Calculated properties

Task: estimate the DFT-r2SCAN result for a cubic Sc3SnB(110) slab in Pm-3m (terminated by a half layer of Sc over ScSnB).
Answer: displacement of surface scandium atoms away from the middle of the slab -0.43 Å

Task: estimate the DFT-r2SCAN result for the (100) surface of Sc7Ga3N2 in Cmmm (ending in Sc7Ga3N2 over Sc7Ga3N2).
Answer: displacement of surface nitrogen atoms away from the middle of the slab 0.05 Å and displacement of surface gallium atoms away from the middle of the slab -0.27 Å

Task: estimate the DFT-r2SCAN result for a triclinic CuTiF6(100) slab in P-1 (terminated by a half layer of Cu over F).
Answer: displacement of surface copper atoms away from the middle of the slab -1.41 Å

Task: estimate the DFT-r2SCAN result for the (10-10) facet of SNAS (Sr3Al3NbSi2O14) (terminated by O over Sr).
Answer: displacement of surface oxygen atoms away from the middle of the slab -0.13 Å

Q: What does DFT-r2SCAN give for the (010) surface of Ba4YPt3O12 in C2/m (ending in 2 O over 2 O and Ba4YPt3O4)?
A: The displacement of surface oxygen atoms away from the middle of the slab is -0.45 Å.

Task: estimate the DFT-r2SCAN result for a 10H-SiC(11-20) slab in P3m1 (terminated by SiC over SiC).
Answer: displacement of surface silicon atoms away from the middle of the slab -0.23 Å and displacement of surface carbon atoms away from the middle of the slab -0.02 Å

Q: What does r2SCAN+rVV10 give for a rhombohedral ordered CdTe0.2S0.8(11-20) slab in R3m (terminated by Cd5TeS4 over Cd5TeS4)?
A: The displacement of surface tellurium atoms away from the middle of the slab is 0.82 Å.

Q: What does DFT-r2SCAN give for an orthorhombic NbPtGe(210) slab in Pnma (terminated by Ge over Nb)?
A: The displacement of surface germanium atoms away from the middle of the slab is -0.06 Å.

Task: estimate the DFT-r2SCAN result for an orthorhombic NbWB3(110) slab in Cmcm (terminated by Nb over W).
Answer: displacement of surface niobium atoms away from the middle of the slab -0.14 Å

Task: estimate the DFT-r2SCAN result for a CsCl-type MgAg(110) slab (terminated by MgAg over MgAg).
Answer: displacement of surface magnesium atoms away from the middle of the slab 0.06 Å and displacement of surface silver atoms away from the middle of the slab -0.14 Å

Q: What does r2SCAN+rVV10 give for a rhombohedral Sr2N(0001) slab in R-3m (terminated by Sr over N)?
A: The displacement of surface strontium atoms away from the middle of the slab is -0.07 Å.

Task: estimate the DFT-r2SCAN result for a tetragonal CuGa2AsSe2(001) slab in I-4m2 (terminated by a half layer of Cu over Se).
Answer: displacement of surface copper atoms away from the middle of the slab -1.14 Å

Q: What does DFT-r2SCAN give for a NiAs-type AlAs(10-10) slab in P63/mmc (terminated by a half layer of Al over As)?
A: The displacement of surface aluminum atoms away from the middle of the slab is -0.92 Å.

Task: estimate the DFT-r2SCAN result for a monoclinic Sc3Se4(001) slab in C2/m (terminated by Se over Sc).
Answer: displacement of surface selenium atoms away from the middle of the slab -0.02 Å

Q: What does DFT-r2SCAN give for the (01-12) surface of Sr2LaMg9 in R-3m (ending in 3 Mg over Sr)?
A: The displacement of surface magnesium atoms away from the middle of the slab is -0.17 Å.

Q: What does DFT-r2SCAN give for the (001) surface of SrSnSiS4 in P21/m (ending in Sn over S)?
A: The displacement of surface tin atoms away from the middle of the slab is -0.48 Å.

Q: What does DFT-r2SCAN give for a tetragonal TaW(100) slab in P4/nmm (terminated by a half layer of TaW over TaW)?
A: The displacement of surface tantalum atoms away from the middle of the slab is -0.06 Å and the displacement of surface tungsten atoms away from the middle of the slab is -0.16 Å.

Task: estimate the DFT-r2SCAN result for a Ti2SnC MAX phase(10-10) slab (terminated by Sn (out of Ti2Sn) over 2 Ti (out of Ti2Sn) and 2 C).
Answer: displacement of surface tin atoms away from the middle of the slab 0.08 Å

Q: What does DFT-r2SCAN give for a monoclinic Zr5Mo(001) slab in C2/m (terminated by a half layer of Zr over Zr and Zr)?
A: The displacement of surface zirconium atoms away from the middle of the slab is -0.26 Å.

Q: What does DFT-r2SCAN give for a trigonal BaPt2O6(10-12) slab in P-31m (terminated by a half layer of BaO2 over O)?
A: The displacement of surface barium atoms away from the middle of the slab is -0.52 Å.

Task: estimate the r2SCAN+rVV10 result for the (001) surface of C6H8CdN10O4 in C2/c (ending in H over H, C, half a plane of N, O, CNH, C, 2 N and H).
Answer: displacement of surface hydrogen atoms away from the middle of the slab 0.11 Å

Q: What does DFT-r2SCAN give for the (10-12) surface of YPt2In in P63/mmc (ending in Pt over YPt)?
A: The displacement of surface platinum atoms away from the middle of the slab is -0.36 Å.

Q: What does DFT-r2SCAN give for an orthorhombic Mn2CoAl2B2(001) slab in Cmmm (terminated by a half layer of Mn2Co over Al2B2)?
A: The displacement of surface manganese atoms away from the middle of the slab is 0.07 Å and the displacement of surface cobalt atoms away from the middle of the slab is -0.02 Å.

Task: estimate the DFT-r2SCAN result for a B2 W0.5Mo0.5(110) slab (terminated by WMo over WMo).
Answer: displacement of surface tungsten atoms away from the middle of the slab -0.11 Å and displacement of surface molybdenum atoms away from the middle of the slab -0.06 Å